DFT results

formula; symmetry; system; method; remark; result
amorphous Si3N4 surface with 4.3 F/nm² and 4.3 NH/nm²; -; etch step (*N)2(*NH)SiF + COF2(g) → (*N)2SiF2 + *NH(COF) (COF2 breaking the Si-N back bond (to *NH)), Si site, starting coordination 1 F (1.59 Å) + 3 N (1.69, 1.80, 1.84 Å), rupture of the 1.69 Å bond, lateral cell area 1.16 nm²; r²SCAN+rVV10; "this method missed its lab check on barriers; its edge-sharing tetrahedra may be unusually reactive; one patch of a glass that a learned potential made; one site of one small amorphous model; the path runs on past a lower adduct; the surface is metastable, as it has a lower form"; "E_a (from the adsorbed state) 1.81 eV; TS energy relative to isolated reactants 1.38 eV; energy barrier for the reverse reaction, starting from an intermediate 1.01 eV; ΔE‡_overall (maximum of E_j − E_i with state j after state i) 1.81 eV"
initially bare Si(100), with buckled dimers (p(2×2)), then modified (added HBr: 1.7 per nm²); -; recoil ejection of SiBr from the surface, kick along the outward normal to the group SiBr as a whole, which has 3 Si-Si bonds to the surface and whose Si lies 2.08 Å below the highest atom, 1.18 nm² cell at 0 K; HSE06 on r²SCAN geometries; the same calculation in r2SCAN missed its lab check on differences between elements' cohesive energies; energy required to fully detach neutral SiBr without re-optimisation of either fragment 6.42 eV
isolated Zn adatom on Al(111); -; -; DFT (PBEsol); the same calculation in r2SCAN+rVV10 missed its lab check on barriers; activation energy for adatom hopping along the easiest direction 0.054 eV
(0001) surface of AlN with three fluorine atoms for every four outermost aluminum atoms; -; "surface Al atom (bonded to 3 N and F; 1.8 Å below the adsorbate-free surface's top heavy atom; one of 2 alike) beside intact adsorbed H2S, surface concentration Γ = 1.00 nm⁻²"; r²SCAN+rVV10; "the slab has an unscreened polarization field; a bond of the surface opens"; "minimum Al–N bond length 1.87 Å; maximum bond distance r_max(Al–N) 1.92 Å; Al–F bond length 1.92 Å"
a free-standing (001) film of 6 cation layers cut from monoclinic (P21/c) ZrO2; -; 2×1 cell, bare, doped with 1 Nb for Zr and 1 N for O per 54 Å² cell, dopants in the outermost cation layer; r²SCAN+rVV10; not checked against measurements; "shortest interatomic distance between Nb and N 1.98 Å; change in bond vectors far from the dopant atoms (mean) 0.00 Å"
the aqueous reaction H3PO4 + Mo(O)2(OH)(NHMo(O)2(OH)) → P(O)(OH)2(OMo(O)2(OH)) + Mo(O)2(OH)(NH2); -; undissociated molecules at 1 mol/L in pure water, no explicit solvent; ωB97M-V/C-PCM//B3LYP-D4; checked against only a few measurements; ΔG_rxn at 25 °C -45.8 kJ/mol
α-Al2O3; R-3c; Ca on Al's site next to Si on Al's site, in its lowest form at each charge; DFT (r2SCAN); "the supercell may bias an open shell's anisotropy; not checked against measurements"; "lowest principal value of the elastic dipole tensor for q = +1, E_F = E_VBM (positive = expansive) 11.4 eV; intermediate principal value of the elastic dipole tensor (positive = expansive) for charge state +1, Fermi level at the VBM 14.8 eV; largest elastic dipole eigenvalue at charge +1, Fermi energy at the valence-band maximum (positive if the lattice expands) 17.9 eV"
amorphous In-Zn oxide (In:Zn = 5:1); -; "Zn atom (bonded to 4 O; 2.57 Å from the defect) at interstitial H (charge -1; as a hydroxyl; nearest metals Zn at 2.6 Å, In at 2.6 Å, In at 2.7 Å, In at 2.8 Å and In at 2.8 Å)"; DFT (r2SCAN); "not checked against measurements; a learned potential made the glass; it may ionize in a larger cell; metals trap two of the electrons, and in HSE06 such forms are almost never as stable as charge +1; includes a lasting rearrangement of the glass; without the cell's charged background, about 0.2 eV higher per unit of positive charge; with the core hole its sign may differ"; "Zn 1s binding energy shift without final-state effects, relative to the Zn average in the defect-free film -0.04 eV; initial-state Zn 1s core-level binding energy shift relative to the same atom in the defect-free structure 0.24 eV"
CH2CNCCH on the mixed cobalt/silicon-terminated CoSi2 (110) surface; -; -; RPBE//rev-vdW-DF2; the same calculation in rev-vdW-DF2 missed its lab check; "adsorption energy E_ads (negative = bound) -2.60 eV; ΔE_f (vs. CH4(g), NH3(g), H2(g)) 7.05 eV"
wurtzite ZnO; P63mc; Ba on Zn's site, neutral, 1e20 defects/cm³, 300 K, relaxation-time approximation; r²SCAN + T-matrix and Boltzmann transport; "this method missed its lab check; may not be converged in the phonon mesh"; "upper cutoff frequency for 50% of the cumulative phonon thermal conductivity 2.7 THz; Λ_ph at 50% cumulative κ_ph 35 nm"
one niobium atom replacing a host atom 1.7 Å beneath the (100) face of ferromagnetic nickel; -; -; rev-vdW-DF2; -; "height h of Nb above the top atoms of the bare surface -1.58 Å; deviation of the niobium atom from the regular lattice position 0.11 Å; shortest d(Nb–Ni) 2.48 Å; net charge on niobium (Bader partitioning) 1.19 e; change in the slab's magnetic moment -4.5 Bohr magnetons; largest atomic displacement in the host lattice 0.14 Å"
Li-doped CdTe (F-43m, 2.3×10²⁰ cm⁻³, 1.56% of Cd sites substituted); -; r2SCAN+rVV10-optimized lattice of the undoped material, ordered uncharged dopants; DFT (r2SCAN); not checked against measurements; "average linear lattice expansion if the cell were free to relax -0.097 %; linear lattice strain per unit dopant concentration -4.31 Å^3; calculated strain-only band gap change ΔE_g on doping 0.009 eV"
pristine monoclinic ZrO2(-111); -; "C atom (in C2H6ClSi; bonded to 3 H and Si; one of 2 alike) of reacted SiMe2Cl2 (split into C2H6ClSi (on O and Zr) and Cl (on Zr)), surface concentration Γ = 0.75 nm⁻²"; HSE06 ΔSCF on r²SCAN+rVV10 geometries; "not checked against measurements; other products may be lower"; core-level C 1s binding-energy shift (relative to C bonded to 3 H and Si in gaseous SiMe2Cl2) -0.90 eV
polar orthorhombic (Pca21) HfO2 with Al on 6.25% of the cation sites and W on 3.12% of the cation sites; -; stress-free, one quasi-random Hf29Al2WO64 cell, uniform polarization reversal through the tetragonal structure; r²SCAN+rVV10; the tetragonal structure is distorted; "cell volume per cation at the saddle point 33.21 Å^3; calculated energy gap (at the transition state) 3.17 eV"
amorphous SnO2; -; reaction Sn-O + NH3 → Sn-NH2 + H-O of one molecule with one Sn-O bond, at one 2.01 Å bond picked for a low transition state, with the attacked Sn bonded to 6 O, and the leaving O to 3 Sn at angles of 132° and 138° to the bond; r²SCAN+rVV10; "a learned potential made the glass; other bonds change too; the attacked bond doesn't fully break"; "ZPE of the transition state minus that of the free gas and the empty glass 0.04 eV; ZPE-corrected minus uncorrected reaction energy (both measured from the free gas and the empty glass) 0.15 eV"
adsorbate-free β-Ga2O3(010); -; "etch step *OH + *OH → *O + H2O(g) (H2O forming from OH and a neighbouring OH; once the site has reacted with 2 HF), supercell cross-section 1.37 nm²"; rev-vdW-DF2//r²SCAN+rVV10; "not checked against measurements; a higher saddle may lie on the way; the initial surface may have a lower form; the saddle covers only a later part of the step; the surface is metastable, as it has a lower form"; energy barrier 1.63 eV